formula & symmetry & case & functional & remark & result \\
\hline
rhombohedral ordered Mg₀.₅Cd₀.₅O & R3m & +2.4% biaxial strain in the (0001) plane & PET-OMat-S (machine-learned potential) & - & V/N 15.0 Å3/atom \\
Sr2GaBiO6 & C2/m & on the lattice of Sr2AuBiO6 & r2SCAN & doubtful & direction-averaged optical dielectric constant 4.492; long-wavelength index of refraction (isotropic average) 2.119 \\
pirquitasite (Ag₂ZnSnS₄) & I4̄ & - & HSE06 & - & calculated E_gap 1.73 eV \\
Sc2SbS & R3m & - & LDA & - & E_f -1.44 eV/atom \\
HfZrIn & P4/nmm & - & PBEsol & without LO-TO splitting & top zone-centre optical mode 185 cm-1 \\
BSiAsN4 & R3 & - & PET-OMat-S (machine-learned potential) & - & c44 33.56 GPa; Poisson's ratio (Hill) 0.316 \\
orthorhombic Zn₂HfO₄ & Pbam & - & PBEsol & - & transverse elastic wave velocity in the polycrystal 2.804 km/s; elastic Debye temperature θD 413.8 K \\
tetragonal Sc₂RuCd₂ & I4/mmm & - & r2SCAN & - & E_f -0.47 eV/atom \\